{"formula": "the gas-phase dissociative electron attachment e⁻ + S2F10 → SF5⁻ + SF5", "case": "parent molecule: disulfur decafluoride", "xc": "PBE0-D3(BJ)//ωB97X-D3(BJ)", "remark": "not checked against measurements", "0 K thermochemical threshold energy [eV]": -2.49}
{"formula": "ordered Hf0.5Zr0.5O2", "sg": "Pc", "case": "La on the Zr site, polar orthorhombic phase, Hf and Zr in alternate (001) planes, charge 0, spin 1/2, about C1 symmetry, nucleus: Hf with 7 O at 2.01 to 2.34 Å, 2.08 Å from the atom with the most spin", "xc": "DD-PBE0 on HSE06 geometries", "remark": "a lower, rearranged state exists; the isotropic part lacks core polarization", "¹⁷⁷Hf isotropic hyperfine parameter a_iso [MHz]": -23.2, "¹⁷⁷Hf anisotropic hyperfine parameter b (A∥ = a + 2b) [MHz]": -0.97}
{"formula": "amorphous InGaZnO_x (In/Ga/Zn molar ratio 1/1/2)", "case": "O atom (bonded to 1 Ga and 2 Zn; 3.40 Å from the defect) at an O vacancy (charge +2; the missing O was bonded to 2 In and 2 Zn; nearest metals Zn at 2.0 Å, In at 2.4 Å, In at 2.4 Å, Zn at 3.0 Å and Ga at 3.4 Å)", "xc": "LAK on r²SCAN geometries", "remark": "such values missed their lab check; a learned potential made the glass; includes a lasting rearrangement of the glass", "NQCC C_Q for ¹⁷O [MHz]": -4.01}
{"formula": "SrCo2Al9", "sg": "P6/mmm", "case": "cell and coordinates from the r²SCAN meta-GGA", "xc": "HSE06 + Boltzmann transport with a constant mean free path", "remark": "the same calculation in r2SCAN missed its lab check", "apparent carrier density 1/(e·abs(⟨RH⟩)) at 295 K [×10²² cm⁻³]": 0.581, "Hall mobility at 295 K divided by the mean free path in nm [cm²/(V s)]": 3.17}
{"formula": "Ru(0001), with a quarter layer of O in hcp hollows (2×2)", "case": "C atom (bonded to 2 H, C and Si) of intact adsorbed Si(nPr)Cl3, coverage 0.99 per nm²", "xc": "RPBE ΔSCF on r²SCAN+rVV10 geometries", "remark": "its lab check passed, but had no case like this; at best metastable, as a reacted form is lower", "EB(C 1s) (EF = 0, calibrated to one experimental line) [eV]": 284.51}
{"formula": "Au", "sg": "Fm-3m", "case": "isolated [110] nanowire with a diameter of 0.55 nm, made, periodic cell of 4 atoms, current parallel to the wire, at 300 K", "xc": "r2SCAN meta-GGA", "remark": "not checked against measurements", "G_ball (ΔEF = -0.2 eV) [G₀]": 2.96, "G_ball (ΔEF = -0.1 eV) [G₀]": 3.00, "G_ball (ΔEF = +0.1 eV) [G₀]": 3.00, "G_ball (ΔEF = +0.2 eV) [G₀]": 3.02}
{"formula": "gas-phase reaction PbEt → Pb + Et", "xc": "a collision-limit estimate on ωB97M-V//PBE0-D3(BJ)", "remark": "not checked against measurements; spin-orbit coupling is treated only roughly", "log10(k∞,max/s⁻¹) at 200 °C": 2.4, "log10(k∞,max/s⁻¹) at 300 °C": 4.7, "log10(k∞,max/s⁻¹) at 400 °C": 6.3}
{"formula": "Co_6 cluster on monolayer WS2", "case": "unreacted adsorbed state", "xc": "GGA-PBEsol", "remark": "the same calculation in r2SCAN+rVV10 missed its lab check; rests on an intact structure that is metastable against reacting with the surface", "energy of the heaped or upright form less the flat-lying form [eV]": -2.56}
{"formula": "atomic Cl adsorbed on Al/Ni-terminated NiAl(110) precovered with 8.5 Cl per nm²", "case": "supercell area of 0.94 nm²", "xc": "rev-vdW-DF2", "net adsorbate charge (Bader partitioning of the electron density) [e]": -0.63, "ΔΦ_ads [eV]": 0.53, "maximum harmonic vibrational wavenumber of the adsorbate [cm^-1]": 240}
{"formula": "amorphous InGaZnO4", "case": "metal atom (of those within 4 Å) whose 1s level changes most at an O vacancy (charge +2)", "xc": "HSE06 on r²SCAN geometries", "remark": "such values missed their lab check; a learned potential made the glass; some sites include a lasting rearrangement of the glass", "site-averaged magnitude of the ⁶⁷Zn NMR quadrupolar coupling C_Q (32 such Zn sites) [MHz]": 36.4, "lower end of the range of ⁶⁷Zn C_Q magnitudes across 32 sites occupied by zinc [MHz]": 11.6, "maximum magnitude of the ⁶⁷Zn quadrupolar coupling constant C_Q over 32 sites where that atom is Zn [MHz]": 59.0, "spread (1 s.d.) in the absolute value of the nuclear quadrupole coupling constant C_Q of ⁶⁷Zn among 32 sites where the atom is zinc [MHz]": 14.4, "size of the quadrupole coupling C_Q of ⁶⁷Zn (mean over the 12 sites where it's bonded to 3 O) [MHz]": 50.7, "size of the quadrupole coupling C_Q of ⁶⁷Zn (mean over the 20 sites where it's bonded to 4 O) [MHz]": 27.8}
{"formula": "α-cristobalite SiO2(101) with 4.9 Si-CH3 per nm²", "case": "etch step (*O)3Si(CH3) + HCl(g) → (*O)3SiCl + CH4(g) (HCl replacing CH3), cell area 1.63 nm²", "xc": "r²SCAN+rVV10", "Si-Cl distance at the transition state (a bond that the reaction forms) [Å]": 2.64, "C-H distance at the transition state (a bond that the reaction forms) [Å]": 1.20, "scissile Cl–H bond length in the transition structure [Å]": 1.87, "scissile Si–C bond length in the transition structure [Å]": 2.21, "lower limit of the transition-state imaginary vibrational frequency [cm^-1]": 309}
{"formula": "a-SiCN:H with 39 at.% H (modeled as Si36N22C28H54)", "case": "reaction Si-N + CH3OH → Si-OCH3 + H-N of one molecule with one Si-N bond, one representative 1.77 Å bond, attacked Si coordinated by 1 N and 3 C, leaving N by 3 Si at 113° and 119° to that bond", "xc": "rev-vdW-DF2 on r²SCAN+rVV10 geometries", "remark": "barely checked against measurements; the glass is a bond-switching model; probably about 0.2 eV too low, to judge by coupled cluster on molecules", "transition state energy ETS (referenced to the free gas and pristine glass) [eV]": 1.53, "Ea (from the molecule's lowest state next to the bond) [eV]": 1.85}